Computed values

Q: What does HSE06 give for Ir-site Pt (PtIr) (next to 12 Ir) in cubic RuIr7 (space group Fm-3m) (1/28 substitution)?
A: The average DOS within approximately ±0.4 eV of the Fermi level is 0.722 states/eV per atom.

Task: estimate the r²SCAN result for rhombohedral YScAsSe (space group R3m).
Answer: average DOS within approximately ±0.4 eV of the Fermi level 0.458 states/eV per atom

Q: What does r²SCAN give for Bi substituting for Te (4-fold site) in MoSn3S4Te4 (space group Cm) (1 in 8) (remark: doubtful: the cells may differ in a second way, such as a distortion that only some of them made, so their differences needn't come from the stated change)?
A: The average DOS within approximately ±0.4 eV of the Fermi level is 0.417 states/eV per atom.

Q: What does r²SCAN give for tetragonal Y2CuCo3Ge4 (space group P-4m2)?
A: The average DOS within approximately ±0.4 eV of the Fermi level is 0.613 states/eV per atom, the spin polarization near the Fermi level is -6.00 % and the max. atomic spin moment ms is 1.482 μ_B.

Task: estimate the HSE06 result for Ti-site Mg (MgTi) in alpha-TiCu4 (1/6 substitution).
Answer: average DOS within approximately ±0.4 eV of the Fermi level 0.215 states/eV per atom

Task: estimate the HSE06 result for Hf-site Mo (MoHf) in cubic Hf6Zr2N (space group Fm-3m) (1/24 substitution).
Answer: average DOS within approximately ±0.4 eV of the Fermi level 0.800 states/eV per atom

Q: What does HSE06 give for Y6AsSb5 (space group C2/m)?
A: The average DOS within approximately ±0.4 eV of the Fermi level is 0.089 states/eV per atom.

Task: estimate the r2SCAN+rVV10 result for a neutral vacancy on the Ni sublattice (VNi) (next to 1 Ge and 11 Ni) in tetragonal Ni8Ge (space group I4/mmm) (27-atom host supercell).
Answer: average DOS within approximately ±0.4 eV of the Fermi level 1.055 states/eV per atom, cell spin magnetic moment 11.81 μ_B and max. atomic spin moment ms 0.653 μ_B

Task: estimate the LDA result for a neutral Co-on-Ru antisite defect (CoRu) (site 2 of 2) in tetragonal Ru3CoNi2Al6 (space group I4/mmm) (24-atom host supercell).
Answer: average DOS within approximately ±0.4 eV of the Fermi level 0.341 states/eV per atom

Task: estimate the HSE06 result for a neutral vacancy on the Pd sublattice (VPd) in trigonal PdAuSnBi (space group P3m1) (36-atom host supercell).
Answer: average DOS within approximately ±0.4 eV of the Fermi level 0.367 states/eV per atom

Task: estimate the r2SCAN+SOC result for Sc substituting for Zr in Zr2AuGe2 (space group P4/mbm) (1 in 12).
Answer: average DOS within approximately ±0.4 eV of the Fermi level 0.375 states/eV per atom

Q: What does HSE06 give for orthorhombic WCrB (space group Immm)?
A: The average DOS within approximately ±0.4 eV of the Fermi level is 0.384 states/eV per atom.